DFT results

VRh3 (Pm-3m) was studied in HISS, where its density of states within about 0.4 eV of the Fermi level equals 0.373 states/eV per atom.